Calculated properties

PBEsol predicts that monoclinic Ti8CoIr7Rh8 (#3) has a mean nearest-neighbour (NN) distance of iridium for a coordination number of 12 of 2.705 Å and a mean nearest-neighbour (NN) distance of cobalt for a coordination number of 12 of 2.698 Å.

r2SCAN predicts that NiIrCu12 (P-1) has a mean nearest-neighbour (NN) distance of iridium for a coordination number of 12 of 2.558 Å.

PBEsol predicts that orthorhombic RuAg6IrPd (#44) has a mean nearest-neighbour (NN) distance of iridium for a coordination number of 12 of 2.810 Å.

PBEsol predicts that monoclinic Ru6CuIr2Co6 (#8) (remark: not the ground state) has a mean nearest-neighbour (NN) distance of iridium for a coordination number of 12 of 2.613 Å and a mean nearest-neighbour (NN) distance of copper for a coordination number of 12 of 2.618 Å.

r2SCAN predicts that monoclinic Ca2IrRhSi2 (#11) has a mean nearest-neighbour (NN) distance of iridium for a coordination number of 12 of 2.810 Å.

PBEsol predicts that monoclinic Ir5RhCo8 (#5) has a mean nearest-neighbour (NN) distance of iridium for a coordination number of 12 of 2.601 Å and a mean nearest-neighbour (NN) distance of rhodium for a coordination number of 12 of 2.574 Å.